Simulation summary

With harmonic transition-state theory on RPBE//rev-vdW-DF2, we obtain for the decomposition of surface-bound AlCl₂ to surface-bound AlCl and chlorine adatom on Rh(100) a log10 k_fwd (s⁻¹) at 200 °C of 10.7, a log10 k_fwd (s⁻¹) at 300 °C of 10.9, a log10 k_fwd (s⁻¹) at 400 °C of 11.1 and a common logarithm of the rate constant of the back reaction in s⁻¹ per site, at 300 °C and unit coverages of 7.3.